[DD-PBE0 on HSE06 geometries] monoclinic ZrO2, Ir_{Zr} defect, charge +1, spin 1, about C1 symmetry, nucleus: Zr with 7 O at 2.04 to 2.39 Å, 3.37 Å from the atom with the most spin (remark: hardly checked against measurements for such a metal; the ground state is unsure; the isotropic part lacks core polarization): ⁹¹Zr dipolar hyperfine term T (A∥ = a_iso + 2T) = -1.07 MHz
[DD-PBE0 on HSE06 geometries] HfZrO4 (Pc), Y_{Zr} defect, polar orthorhombic phase, Hf and Zr in alternate (001) planes, charge 0, spin 1/2, about C1 symmetry, nucleus: Zr with 7 O at 1.98 to 2.27 Å, 3.12 Å from the atom with the most spin (remark: a lower, rearranged state exists; the isotropic part lacks core polarization): ⁹¹Zr dipolar hyperfine term T (A∥ = a_iso + 2T) = -0.30 MHz